Computed values

At the r²SCAN level, the (10-10) surface of PtCuSn2 (space group P-3m1, No. 164) (Sn termination above PtCu) shows a surface energy of 0.96 J/m².
At the r²SCAN+rVV10 with HSE06 band edges level, Te vacancy in AgCuAl2Te4 (space group I-4) shows a unpaired electrons (charge +2) of 0.00, a unpaired electrons (charge 0) of 0.00, a unpaired electrons (charge -1) of 1 and a unpaired electrons (charge -2) of 0.00.
According to r²SCAN, the neutral oxygen vacancy (VO) in Ruddlesden-Popper Ca4Ti3O10 (site 8c at 0.07 0.52 0.57, O-rich) has a defect formation energy of 5.39 eV.
At the r²SCAN+U level, the neutral molybdenum vacancy (Vac_Mo) in CrVMoO7 (space group P-1, No. 2) (Mo-rich) shows a change of net moment of 0.0 μB.
According to r²SCAN, the (001) surface of MnIr6Al5 (space group Cmmm) (ending in half a plane of Al over 3 Ir) has a tensile surface stress averaged over directions of 3.1 N/m.
According to r²SCAN, the (0 0 1) surface of Pr3OsO7 (space group Cmcm, No. 63) (Pr2O3 termination above 2 O, from the bulk band edges) (remark: 4f levels left out) has an electron affinity of 2.28 eV.
According to r²SCAN with HSE06 band edges, Br on As's site in zinc-blende GaAs (space group F-43m) (in the growth that favours it most) (remark: further charges may be stable) has a formation energy with Fermi level at valence band top (charge +2) of 0.37 eV, a formation energy with Fermi level at valence band top (charge +1) of 1.60 eV and a formation energy with Fermi level at valence band top (charge -2) of 5.78 eV.
At the r²SCAN+rVV10 with HSE06 band edges level, a nitrogen-on-selenium substitution (NSe) in ordered ZrSe0.5S1.5 (space group C2/m, No. 12) (in the growth that favours it most) shows a formation energy with Fermi level at valence band top (charge 0) of 1.76 eV and a formation energy with Fermi level at valence band top (charge -1) of 1.77 eV.
According to r²SCAN+rVV10, a random alloy of ZrTeS (space group P-3m1) has an energy of formation of -1.41 eV per atom.
At the r²SCAN with HSE06 band edges level, a nitrogen-on-sulfur substitution (NS) in Cu2S (space group P4_32_12, No. 96) shows a transition level above valence band (0/-1) of 0.09 eV and a transition level below conduction band (0/-1) of 1.64 eV.
According to r²SCAN+rVV10 with HSE06 band edges, In vacancy in CdIn2GeAs4 (space group I-42m) (in the growth that favours it most) (remark: further charges may be stable) has a formation energy with Fermi level at valence band top (charge +1) of 1.85 eV, a formation energy with Fermi level at valence band top (charge 0) of 2.31 eV and a formation energy with Fermi level at valence band top (charge -3) of 3.72 eV.
At the r²SCAN level, diffusion of interstitial nickel in zinc-blende ZnSe (q=+1, unpaired electrons: 1) (remark: The search reached its limit of time before it had tried every likely hop, so a lower path is likelier than usual) shows a migration barrier (in all three dimensions) of 0.14 eV.
At the HSE level, oxygen on the tellurium site (OTe) in La2O2Te (space group I4/mmm, No. 139) shows a transition level above valence band (+2/0) of 0.67 eV, a transition level below conduction band (+2/0) of 2.11 eV, a transition level above valence band (0/-1) of 2.57 eV and a transition level below conduction band (0/-1) of 0.21 eV.
According to r²SCAN+rVV10 with HSE06 band edges, a lanthanum-on-strontium substitution (LaSr) in Sr3ScP3 (space group P2_1/c, No. 14) (site 4e at 0.4 0.23 0.92) (remark: further charges may be stable) has a unpaired electrons (charge +1) of 0.00 and a unpaired electrons (charge 0) of 1.
At the HSE level, a fluorine-on-oxygen substitution (FO) in N-wollastonite (YSiO2N) (space group C2/c, No. 15) (site 8f at 0.14 0.15 0.2) (remark: further charges may be stable; By its imaginary polar vibration the perfect crystal would distort at 0 K, and these numbers are for the undistorted form) shows a transition level above valence band (+1/-1) of 4.21 eV and a transition level below conduction band (+1/-1) of 1.56 eV.
At the r²SCAN with HSE06 band edges level, the barium vacancy (VBa) in Ba2SrSeO6 (space group Fm-3m, No. 225) shows a transition level above valence band (-1/-2) of 1.17 eV and a transition level below conduction band (-1/-2) of 3.40 eV.